Computed values

Sr3Ga2As4 (C2/c), (10-1) surface, ending in Ga over As, from the bulk band edges / r2SCAN+rVV10 / electron affinity χ: 2.59 eV